mBEEF gives Ti3NbCN3 [P4/mmm, tetragonal] (fixed Ti3HfCN3 cell) a density of states within about 0.2 eV of the Fermi level of 0.400 states/eV per atom.

GFN1-xTB (tight binding) predicts that SnGe2Si6C [Cm, monoclinic] has a volume of 20.8 Å³ per atom.

HSEsol predicts that NbAgCo4 [F-43m, cubic] (fixed NbAgCu4 cell) (remark: doubtful; without LO-TO splitting) has a highest zone-center phonon frequency of 373 cm⁻¹.

MACE-MPA-0 (machine-learned potential) gives Al2Tl2TeSe3 [P3m1] a shear modulus (Hill average) of 17.72 GPa, a Young's modulus (Hill average) of 45.86 GPa, an elastic constant C11 of 66.89 GPa, an elastic constant C12 of 26.41 GPa, an elastic constant C13 of 25.19 GPa and an elastic constant C33 of 49.88 GPa.

MACE-MPA-0 (machine-learned potential) gives LiAuH2 [R-3m] (remark: without LO-TO splitting) a highest zone-center phonon frequency of 1981 cm⁻¹.

mBEEF predicts that V5W4 [P-3m1, trigonal] has a density of states within about 0.2 eV of the Fermi level of 0.927 states/eV per atom.

PBEsol gives GeSnSSe [Cm, monoclinic] a lowest optical phonon at the zone centre (negative if imaginary) of 51.80 cm⁻¹.

LDA gives SrS2 [I4/mcm, tetragonal] a volume of 22.3 Å³ per atom.